compound	symmetry	case	method	remark	γ_surf [J/m²]
tetragonal NbNi2	I4/mmm	(001) face, d_slab = 15.6 Å	r2SCAN	-	2.6
rhombohedral Pt2Sn5	R-3m	(10-11) face, d_slab = 7.8 Å	PET-MAD-S 1.6 (machine-learned potential)	-	0.6
trigonal Sc3AgIn2	P-3m1	(10-10) face, d_slab = 8.5 Å	HSEsol	doubtful: it includes the strain energy of another functional's geometry	1.3
hexagonal La3CoGa3Ge2	P-62m	(10-10) face, d_slab = 6.2 Å	r2SCAN	-	0.9
tetragonal NiHfAs2	P4/nmm	(100) face, d_slab = 5.7 Å	HISS	doubtful: it includes the strain energy of another functional's geometry	1.6
orthorhombic MgRuIn2	Cmcm	(010) face, d_slab = 10.5 Å	LDA	doubtful: it includes the strain energy of another functional's geometry	0.9
B2NP	R3m	(11-20) surface, 5.8 Å film	HSE06	doubtful: it includes the strain energy of another functional's geometry	-0.5
hexagonal CoMoP2	P63/mmc	(11-20) face, d_slab = 8.2 Å	r2SCAN	-	2.4
tetragonal HfZrCN	I-4m2	(100) face, d_slab = 11.5 Å	HSE06	doubtful: it includes the strain energy of another functional's geometry	1.6
monoclinic PdNi3	C2/m	(010) face, d_slab = 7.7 Å	PBEsol	-	2.3
rhombohedral NiGeO3	R-3	(11-20) face, d_slab = 9.9 Å	PET-OMat-S (machine-learned potential)	-	1.4
tetragonal Y4PtIn3	P4/mmm	(110) face, d_slab = 12.5 Å	PBEsol	-	1.0
monoclinic CuBiO2	C2/m	(010) face, d_slab = 5.4 Å	r2SCAN	-	0.5
orthorhombic In2AlSb3	Imm2	(010) face, d_slab = 20.3 Å	vdW-DF3-opt2	doubtful: it includes the strain energy of another functional's geometry	0.5
Ba8Au2P	C2/m	(100) surface, 13.2 Å film	PBEsol	doubtful: the cells may differ in a second way, such as a distortion that only some of them made, so their differences needn't come from the stated change	0.3
monoclinic Sr5Ca2	C2/c	(100) face, d_slab = 9.1 Å	r2SCAN	-	0.5